Calculated properties

Calculations on C in an interstitial position (C_i) in Be2 Ni3 in R-3m with GGA-PBEsol yield an Eb of one added C atom of -1.97 eV, a volume change on inserting one C atom of 6.3 Å³ and a change in total magnetization of the cell upon insertion of one C atom of 0.00 μ_B.
Calculations on Ag2 Al6 As1 P3 S4 in P2/m with r²SCAN yield a heat of formation of -0.79 eV/atom.
With r²SCAN, we obtain for the K1 Nb2 O5 (010) surface in Cmcm an electron work function of 0.92 eV.
Calculations on the Al5 C20 N4 P1 Si18 (100) surface in Pm with r²SCAN (remark: may be polar) yield a surface formation energy of 3.37 J/m^2.
Calculations on Mg1 Ni1 O6 Y2 in P21/c with HSE yield a calculated minimum direct band gap of 3.13 eV.
With r2SCAN+U, we obtain for Al3 Li3 Ni2 O8 in C2/m a heat of formation of -2.54 eV/atom.
With r2SCANh, we obtain for O9 Pr4 Sr3 in P-3m1 a density of 6.08 g/cc and a ΔE vs. competing phases of 22 meV per atom.
With r2SCAN+D4, we obtain for Cl1 Ga1 Pt1 Te3 in P-3m1 a volume per atom of 28.7 A^3/atom.